Calculated properties

Calculations on vacancy-compensated Y-doped Pca2₁ HfO2, Y on 6.25% of cation sites and vacancies on 1.56% of O sites ((111) film, +1% epitaxial strain, one Hf30Y2O63 SQS supercell) with GGA-PBEsol (remark: not checked against measurements) yield a mean static permittivity (at fixed strain) of 23.6, a static permittivity normal to the film (at fixed strain) of 22.5, a mean optical permittivity of 5.06, a static permittivity along the long axis a (at fixed strain) of 20.6, a static permittivity along b (at fixed strain) of 25.5 and a static permittivity along the polar axis c (at fixed strain) of 24.7.